Calculated properties

Crystal  Case  Functional  Remark  Bader effective charge of tungsten in the ground state [e]  q_Bader(W) with the core hole (hole charge included) [e]
clean W(110)  surface W atom (bonded to H and 10 W, and to O of the adsorbate; 0.1 Å above the adsorbate-free surface's top heavy atom) beside the adsorbed product of the step OH* → O* + H* (earlier: OH is adsorbed alone), adsorbed at an areal density of 0.88/nm²  r2SCAN on r2SCAN+rVV10 geometries  the product may have lower forms  0.47  -0.09